Computed values

When the (011) facet of Tm3Mg11 (No. 71) is calculated with r2SCAN, the work function Φ is 3.7 eV. We ran r2SCAN on the (110) facet of UW4C4 (No. 87) and found that its work function Φ is 2.4 eV. We ran r2SCAN+rVV10 on the (110) facet of BaIrP (No. 198) and found that its work function Φ is 2.0 eV. We ran r2SCAN on the (0001) surface of Ti4C2ON (R-3m) and found that its work function Φ is 4.6 eV. When the (100) facet of Mg13Ag12Al4Ge16 (No. 217) is calculated with PBEsol, the work function Φ is 4.3 eV. We ran r2SCAN on the (01-12) facet of Ni2Ga2Al (No. 164) (no spin) and found that its work function Φ is 4.8 eV. We ran PBEsol on the (106) facet of Rb2In2Sb2I (No. 139) and found that its work function Φ is 3.5 eV. We ran r2SCAN on the (213) facet of Zr6ReOs2 (No. 140) and found that its work function Φ is 3.9 eV. We ran r2SCAN on the (311) surface of In9O8 (Fm-3m) and found that its work function Φ is 4.3 eV. When the (001) facet of FeSb2 (iron diantimonide) (No. 58) is calculated with r2SCAN, the work function Φ is 4.3 eV. Measurements on NbSi2 (P6222) find a work function of 4.18 eV (298 K). When the (10-10) facet of hexagonal niobium disilicide is calculated with PBEsol, the work function Φ is 4.0 eV. We ran r2SCAN on the (100) facet of HfTaCo (No. 127) (no spin) and found that its work function Φ is 3.9 eV.